Calculations on the removal of one surface atom as SiH4(g) on Si(110), with one H on each top Si atom, after adsorbing 4.8 H per nm² (1.25 nm² cell) with RPBE//r2SCAN+rVV10 (remark: not checked against measurements; a rebuilt layer, which a real surface needn't reach; an upper bound) yield a lowest-energy removal cost among the sites examined, any ligands taken off the surface of 0.15 eV. Calculations on the removal of one surface atom as H2O(g) on HCl/m-HfO2(-111) at a coverage of 3.1 HCl per nm², starting from the clean surface (cell area 1.31 nm²) with r2SCAN+rVV10 (remark: not checked against measurements; a rebuilt layer, which a real surface needn't reach; an upper bound) yield a lowest-energy removal cost among the sites examined, any ligands taken off the surface of 2.16 eV. Calculations on the removal of one surface atom as SiBr(g) on Si0.5Ge0.5(100)-(2×1) with one H per dimer atom, after Br substitution of 0.8 H per nm² (cell area 1.23 nm²) with RPBE//r2SCAN+rVV10 (remark: not checked against measurements; an upper bound; one random arrangement of the alloy) yield a lowest-energy removal cost among the sites examined, any ligands taken off the surface of 5.04 eV. With r2SCAN+rVV10, we obtain for the removal of one surface atom as AlBr(g) on initially bare Al(110), after adsorbing 8.9 Br per nm² (0.90 nm² cell) (remark: not checked against measurements; a rebuilt layer, which a real surface needn't reach; an upper bound) a lowest-energy removal cost among the sites examined, any ligands taken off the surface of 2.44 eV. With HSE06//r2SCAN+rVV10, we obtain for the removal of one surface atom as GeCl2(g) on initially bare Ge(100), with buckled dimers (p(2×2)), after adsorbing 4.7 Cl per nm² (1.28 nm² cell) (remark: not checked against measurements; an upper bound) a lowest-energy removal cost among the sites examined, any ligands taken off the surface of 3.13 eV. Calculations on the removal of one surface atom as Cu(g) on H/Cu(111) with 6.1 H atoms nm⁻² adsorbed on the originally clean surface (cell area 0.66 nm²) with r2SCAN+rVV10 (remark: not checked against measurements; an upper bound) yield a lowest-energy removal cost among the sites examined, any ligands taken off the surface of 5.05 eV. Calculations on the removal of one surface atom as SiCl4(g) on rearranged form of α-cristobalite SiO2(101) with NH2, after replacing 3.7 NH2 per nm² by Cl (cell area 1.63 nm²) with r2SCAN+rVV10 (remark: not checked against measurements; an upper bound; the surface is metastable, as it has a lower form) yield a lowest-energy removal cost among the sites examined, any ligands taken off the surface of 13.42 eV.